Q: What does DFT-r2SCAN give for Y2Tc3Ru (P6_3/mmc, no. 194)?
A: The magnetic moment is 0.00 μB per atom.